SrHfO3 in the perovskite structure with 1 La and 1 N substituting for Sr and O, respectively, per 8 f.u. (lowest arrangement found, stress-free, space group Pm, pseudocubic axes a ≤ b ≤ c) was studied in DFT (LDA) (remark: the same calculation in PBEsol on the r2SCAN+rVV10 structure missed its lab check), where its electronic contribution to the permittivity along a equals 4.66, its electronic dielectric constant ε∞ along b equals 4.66 and its ε^∞_cc equals 4.73. Within DFT-r2SCAN, one F atom replacing one O atom in amorphous In-Ga-Zn oxide (In:Ga:Zn atomic ratio 1:1:4) (at an O site originally bonded to Zn at 1.87 Å, Zn at 1.92 Å, Zn at 1.93 Å, In at 2.24 Å) (remark: a learned potential made the glass; not checked against measurements; one site in one model; in a larger cell the conduction band may take its electrons) is found to have a (+/-) level's depth below the conduction band minimum of -0.69 eV. Within RPBE//rev-vdW-DF2, Ti(NH3) adsorbed on the N/Ti-terminated TiN(100) surface (remark: the same calculation in rev-vdW-DF2 missed its lab check) is found to have a formation energy from bulk Ti and gaseous NH3 of 1.61 eV. Within r2SCAN ΔSCF on HSE06 geometries, an N atom (bonded to 3 Si at 1.71 to 1.79 Å; 3.1 Å from the defect's centre; 3.9 Å into the amorphous Si3N4 from the interface) at an N vacancy (charge +1; 5.8 Å into the amorphous Si3N4 from the interface) in a stack of SiO2 with an underlying Si3N4 layer (remark: atoms' shifts narrowly missed their lab check; one small model of the interface; atoms move off their sites; not converged with the cell's size) is found to have a N 1s core-electron binding energy shift (ΔCEBE), zeroed at the interior average of the amorphous Si3N4 film without the defect of -0.10 eV. A Sn atom (bonded to 4 F) of gaseous tin tetrafluoride (SnF4) (isolated molecule) was studied in r2SCAN on r2SCAN+rVV10 geometries, where its ground-state partial charge on Sn from Bader analysis equals 2.66 e and its Sn Bader charge (core-hole state, incl. hole charge) equals 3.08 e. Al(iPr-amd) adsorbed on Co(0001) (iPr-amd: N,N'-diisopropylacetamidinate) was studied in rev-vdW-DF2, where its smallest bond length between Al of the adsorbate and Co of the surface equals 2.38 Å, its d_Al–C of the adsorbed species equals 2.35 Å, its length of the longest C-C bond within the adsorbed species equals 1.53 Å, its largest Al-N bond length inside the adsorbate equals 1.93 Å and its largest C-N bond length inside the adsorbate equals 1.46 Å. Within PBEsol ΔSCF on r2SCAN+rVV10 geometries, a Cl atom (in Cl3Hf; bonded to Hf, and to La of the surface; accepting 2 H bonds from O; one of 2 alike) of the adsorbed product of the step O-H* + HfCl4 → O-HfCl3* + HCl on hydroxylated hexagonal La2O3(0001), with 10.0 OH per nm² (coverage 0.83 per nm²) (remark: not checked against measurements; one of several forms of this termination; the surface is metastable, as it has a lower form; the product may have lower forms; a little less sure, as it converged slowly) is found to have a Cl 2p3/2 BE shift (reference: Cl attached to Hf in HfCl4 vapor) of -3.81 eV. Y6Pt13Ga4 in Im-3m (r2SCAN structure) was studied in r2SCAN+SOC, where its mean Fermi velocity vF equals 4.03 ×10⁵ m/s. the reaction Mn(OH)2(g) + e⁻ → Mn(OH)⁺(g) + OH⁻(g) + e⁻ was studied in ωB97M-V//ωB97X-D3(BJ) (remark: not checked against measurements), where its thermochemical threshold at 0 K equals 10.05 eV. C interstitial at the asymmetric Σ33 (-2 -13 5)/(-3 -3 2) grain boundary in bcc Mo (misorientation angle 33.6°) (site ranked 1 of 76 from the most stable by a learned potential, 0.72 solute atoms per nm²) was studied in LAK + Landauer transport (remark: the same calculation in r2SCAN missed its lab check on pure metals' clean boundaries), where its solute-induced increase in specific grain boundary resistance equals 0.049 fΩ m², its RA equals 0.936 fΩ m², its R̄ (incident from (-2 -13 5) grain) equals 52.6 %, its R̄ (incident from (-3 -3 2) grain) equals 52.1 % and its Landauer–Büttiker conductance per unit area equals 0.5591 ×10¹⁵ S/m². Within scalar-relativistic PBE0, the isolated neutral Ru–Pt diatomic system (lowest electronic state found, classical scattering by the repulsive part of the potential, by centre-of-mass energy) (remark: not checked against measurements) is found to have an elastic momentum-transfer cross section Qm at 100 eV of 4.96 Å², an elastic momentum-transfer cross section Qm at 300 eV of 3.36 Å², an elastic momentum-transfer cross section Qm at 1000 eV of 2.02 Å² and an elastic momentum-transfer cross section Qm at 3000 eV of 1.14 Å². An O atom (bonded to 2 In and 1 Ga; 2.95 Å from the defect) at an O vacancy (charge +2; the missing O was bonded to 3 In and 1 Ga; nearest metals Ga at 2.1 Å, In at 2.5 Å, In at 2.5 Å, In at 2.7 Å and In at 3.3 Å) in amorphous In-Ga-Zn oxide (In:Ga:Zn = 3:1:1) was studied in DFT-r2SCAN (remark: such values missed their lab check; a learned potential made the glass), where its C_Q(¹⁷O) equals 6.74 MHz and its quadrupolar asymmetry equals 0.68. non-polar orthorhombic (Pbcn) HfO2 with V on 3.12% of the cation sites and N on 1.56% of the anion sites (stress-free, one quasi-random Hf31VO63N cell) was studied in HSE06 on r2SCAN+rVV10 geometries (remark: not checked against measurements), where its relative energy (polar Pca2_1 phase = 0) equals -13.9 meV per formula unit. Within DFT-r2SCAN, a vanadium substitutional on Al in Al7BN8 in Cm (an ordered alloy, on the 4b site with 4 N neighbours at a mean 1.90 Å) is found to have a number of unpaired electrons in the +2 charge state of 0.0, a number of unpaired electrons in the +1 charge state of 1, a number of unpaired electrons in the 0 charge state of 2, a number of unpaired electrons in the -1 charge state of 3, a number of unpaired electrons in the -2 charge state of 2 and a V site-projected magnetic moment inside the PAW augmentation sphere, defect charge +1 of 0.95 μB. Within detailed balance with unit sticking on rev-vdW-DF2, CH3I adsorbed on the Ni(111) surface (remark: this method missed its lab check on binding energies) is found to have a log10 of the desorption rate constant in s⁻¹ at 200 °C of 5.2, a log10 of the desorption rate constant in s⁻¹ at 300 °C of 6.9 and a log10 of the desorption rate constant in s⁻¹ at 400 °C of 8.0. Within r2SCAN with HSE06 band edges, F on C's site in C in Fd-3m (with the pure elements as reservoirs) (remark: not checked against measurements) is found to have a defect formation energy at mid-gap of 6.73 eV and a stable charge state q at midgap EF of 0.00 e. Within DFT-r2SCAN, a Ga atom (bonded to 4 O; 3.82 Å from the defect) at interstitial H (charge +1; as a hydroxyl; nearest metals Ga at 2.4 Å, Zn at 2.5 Å, In at 2.5 Å, Zn at 2.7 Å and In at 2.7 Å) in amorphous mixed oxide of indium, gallium and zinc in the atomic proportions 4:2:3 (remark: such values missed their lab check; a learned potential made the glass) is found to have a quadrupole interaction constant C_Q of the ⁷¹Ga nucleus of 17.4 MHz and a quadrupolar asymmetry of 0.32. O_i in baddeleyite (ZrO2) (charge +1, spin 1/2, about C1 symmetry, nucleus: Zr with 8 O at 2.07 to 2.59 Å, 2.59 Å from the atom with the most spin) was studied in PBEsol on HSE06 geometries (remark: this charge is never the stable one; the isotropic part is numerically unsure by about 3 MHz; the isotropic part lacks core polarization), where its isotropic component of the ⁹¹Zr hyperfine tensor equals 2.46 MHz. Within DFT-HSE06, amorphous gallium zinc oxide (1:2 Ga:Zn) with one O replaced by Cl (at an O site originally bonded to Ga at 1.92 Å, Zn at 1.96 Å, Zn at 1.99 Å, Zn at 2.09 Å) (remark: a learned potential made the glass; not checked against measurements; one site in one model; includes a lasting rearrangement of the glass) is found to have a (+/-) level's depth below the conduction band minimum of -0.52 eV. Within transition-state theory on HSE06-D3(BJ)//r2SCAN+rVV10, the reaction C8H11O3Si* + H* → C8H12O3Si at a full inhibitor layer of trimethoxy(phenyl)silane (bound by SiPh(OMe)3 + H* → SiC8H11O2* + CH4O; 2.1 per nm²) on a-SiO2 with a surface OH coverage of 4.1 per nm² (1.45 nm² cell) (remark: r2SCAN+rVV10 missed its lab check on layers' densities and losses; one patch of a glass that a learned potential made; the reference surface relaxed to a lower form; the slab has a lower form; with estimated vibrations) is found to have a base-10 logarithm of the per-site net rate in s⁻¹ at 150 °C, assuming no competing reactions of -14.4, a base-10 logarithm of the per-site net rate in s⁻¹ at 250 °C, assuming no competing reactions of -8.0, a base-10 logarithm of the per-site net rate in s⁻¹ at 350 °C, assuming no competing reactions of -3.6 and a base-10 logarithm of the per-site net rate in s⁻¹ at 450 °C, assuming no competing reactions of -0.5. Within DFT-r2SCAN, a near-interfacial C_i defect in the SiO2-on-4H-SiC(1-100) structure (0.1 Å into the amorphous SiO2 from interface 1, bonded to 1 C + 1 O + 1 Si at charge +2, bonded to 1 C + 3 Si at charge -2, Fermi level at the VBM of 4H-SiC, against graphite) (remark: one site in one model; includes a wider rearrangement of the stack; not checked against measurements) is found to have a defect formation energy in charge state 0 of 3.32 eV. an extra Li atom in hydrogenated amorphous silicon, with 10% H (charge +1, Fermi level at mid-gap, mean over cells' lowest sites) was studied in DD-PBE0 on r2SCAN geometries (remark: not checked against measurements; a learned potential made the glass; the glass settled further in some cells), where its solution energy relative to an isolated Li atom equals -2.32 eV. Within HSE06 on r2SCAN geometries, an O atom (bonded to 3 In; to 3 In and 1 Ga without the defect; 2.72 Å from the defect) at an O vacancy holding one H (charge +1; as H on metal; the missing O was bonded to 1 In and 2 Ga; nearest metals Ga at 1.8 Å, In at 2.3 Å, Ga at 2.7 Å, In at 3.6 Å and In at 3.6 Å) in amorphous In-Ga-Zn oxide (In:Ga:Zn = 4:1:1) (remark: such values missed their lab check; a learned potential made the glass; the sign means little, as η is near 1) is found to have a C_Q(¹⁷O) of 3.44 MHz. A surface Ru atom (bonded to 9 Ru, and to In of the adsorbate; level with the adsorbate-free surface's top heavy atom; one of 3 alike) beside reacted InCl3 (split into ClIn (on Ru) and 2 × Cl (on Ru)) on bare Ru(0001) (coverage 0.99 per nm²) was studied in PBEsol ΔSCF on r2SCAN+rVV10 geometries (remark: its lab check passed, but had no case like this; other products may be lower), where its binding energy of the Ru 3d5/2 photoemission line (zero at the Fermi level, calibrated using one measured line) equals 279.63 eV and its Ru 3d5/2 chemical shift referenced to the substrate's own Ru 3d5/2 line equals -0.36 eV.